[r2SCAN+rVV10] single Rh adatom at an A step (with a square microfacet) of Os(0001): energy change on moving from the terrace to the foot of the step = -1.382 eV